Computed values

r2SCAN meta-GGA gives Ni<sub>3</sub>SnSb<sub>5</sub> in P2/m, monoclinic an energy of formation of -0.18 eV per atom. r²SCAN+rVV10 gives Cs<sub>2</sub>Er<sub>2</sub>NpS<sub>6</sub> in C2/m, monoclinic an energy of formation of -2.10 eV per atom. r2SCAN meta-GGA predicts that Ti<sub>4</sub>AlC<sub>2</sub>S in P-6m2, hexagonal has an energy of formation of -1.10 eV per atom. r²SCAN+rVV10 predicts that C<sub>6</sub>H<sub>8</sub>Cl<sub>2</sub>O<sub>4</sub>Pb<sub>2</sub> in P2<sub>1</sub>/c, monoclinic has an energy of formation of -0.72 eV per atom.